DFT results

Crystal; Symmetry; Functional; Remark; Electron band mass [m0]
Cs3GaF6; P-1; DFT (r2SCAN); -; 0.44
BiGaSeO6; P312; r2SCAN+D3(BJ); -; 0.77
ordered Mg0.4Zn0.6Se; R3m; rMGGAC; -; 0.20
ordered AuTe0.5S1.5; Cc; DFT (PBEsol); doubtful; 0.53